{"formula": "Ir3Cd7", "sg": "#229", "xc": "r2SCAN", "density of states within about 0.4 eV of the Fermi level [states/eV per atom]": 0.470}